reduced-density amorphous InGaZnO4 (ρ = 5.24 g cm⁻³), O atom (neighbours Zn at 1.99 Å (which has 4 O), Zn at 2.09 Å (4 O), In at 2.16 Å (5 O), In at 2.26 Å (5 O)), undefected host, quenched structure no. 1, broadening width 1 eV, energies corrected to reproduce the experimental peak in ZnO; LAK with a full core hole on r²SCAN geometries (remark: such values missed their lab check; a learned potential made the glass); O K-edge absorption threshold (taken at a cross-section of 0.25 Mb): 531.57 eV; O K-edge XAS centroid (528–548 eV): 538.38 eV; oxygen K-edge absorption peak energy (1st of 4 peaks): 534.4 eV; energy of the 2nd of 4 peaks in the O K-edge XANES: 539.3 eV; energy of the 3rd of 4 absorption maxima at the oxygen K edge: 543.7 eV; oxygen K-edge absorption peak energy (4th of 4 peaks): 546.3 eV